First-principles data

[HSE06 on r²SCAN geometries] amorphous InGaZnO4, In atom (bonded to 5 O and 1 H; to 6 O without the defect; 2.16 Å from the defect) at an O vacancy holding two H (charge +2; as one H on metal and a hydroxyl; the missing O was bonded to 3 In and 1 Zn; nearest metals Zn at 1.7 Å, In at 2.2 Å, In at 2.3 Å, In at 2.5 Å and Zn at 3.0 Å) (remark: such values missed their lab check, which had only other elements; a learned potential made the glass): ¹¹⁵In NQCC (C_Q) = -209 MHz